Computed values

## monoclinic GdO₂H₂Cl [P2₁/m, monoclinic]
r2SCAN+U ΔSCF results
Ce³⁺ Stokes shift: 0.62 eV